Computed values

crystal	symmetry	system	method	a-axis lattice thermal conductivity of a single 100 nm grain [W m⁻¹ K⁻¹]	lattice thermal conductivity κL of an individual 100 nm crystallite along the b axis [W m⁻¹ K⁻¹]	single-grain lattice thermal conductivity κl (c axis, 100 nm grain) [W m⁻¹ K⁻¹]
Na₂CrF₄	P2₁/c	temp. 300 K	r²SCAN+U	1.9	1.6	1.7
Ga2SiO4F2	Pnma	at 600 K	r2SCAN	3.9	3.8	4.1
SrY₂Si₃O₁₀	P-1	temp. 600 K	r2SCAN	1.8	1.6	1.7
Al₂Te₅	C2/m	temp. 600 K	r²SCAN+rVV10	0.29	2.7	0.46
beryllium telluride	R-3m	temp. 300 K	r²SCAN+rVV10	15	15	0.98
PdSnS	Pca21	at 300 K	r2SCAN	5.5	4.3	6.3
SbOF₃	P2₁2₁2₁	temp. 600 K	r2SCAN	1.0	0.95	1.1
Ag₂Ga₂SeS₃	C2	temp. 300 K	r2SCAN	0.65	0.64	0.67
Cu(NO3)2	P-1	at 300 K	r²SCAN+rVV10	5.6	2.9	1.0
Ba₂YAlS₅	Cmc2₁	temp. 300 K	r²SCAN+rVV10	3.6	0.85	1.3
Gd₅V₂O₁₂	C2	temp. 300 K	r²SCAN+U	4.0	4.4	3.4
Ru₂O₅	C2/m	temp. 600 K	r2SCAN	6.6	11	10
Ga5P3Te2S	Pmm2	at 300 K	r2SCAN	8.5	4.8	3.6
terbium disulfide	P2₁/c	temp. 600 K	r2SCAN	1.1	1.3	1.3
Pd(SeO3)2	P21/c	at 300 K	r2SCAN	10	4.4	6.9
CaMnGe	P4/nmm	at 300 K	r2SCAN	5.6	5.6	3.1
CuZnSnO₄	Imma	temp. 300 K	r2SCAN	8.5	12	6.2
Sm₃AgSiS₇	P6₃	temp. 300 K	r2SCAN	1.1	1.1	2.7
Sc₂OSe₂	C2/m	temp. 600 K	r2SCAN	2.0	4.1	1.4
Li₂BaMg(PO₄)₂	P-3	temp. 300 K	r2SCAN	2.6	2.6	1.7
Sm3BeCrS7	P63	at 300 K	r2SCAN	1.2	1.2	2.5
LiTaO₂	P6₃/mmc	temp. 600 K	r2SCAN	12	12	1.8
YI3	R-3	at 300 K	r²SCAN+rVV10	0.77	0.77	0.36
CaRu₂O₆	Pnma	temp. 300 K	r2SCAN	4.2	6.9	4.1